DFT results

PBEsol gives Nb2MoCu [#123] a density of states within about 0.2 eV of the Fermi level of 0.809 states/eV per atom, a mean Fermi velocity of 3.447 10⁵ m/s, a shear modulus (Hill average) of 71.45 GPa, a Young's modulus (Hill average) of 191.7 GPa, an elastic constant C11 of 316.6 GPa and an elastic constant C12 of 165.1 GPa.
LDA gives MnFeNi4Ga2 [#123] a formation energy of -0.2 eV per atom.
r2SCAN predicts that MgGe3S2Se2 [#166] has a volume of 21 Å³ per atom.
SCAN gives Lu2Mo2C3 [#12] (+1.5% equibiaxial strain in (001), other strain components zero) a density of states within about 0.2 eV of the Fermi level of 0.309 states/eV per atom.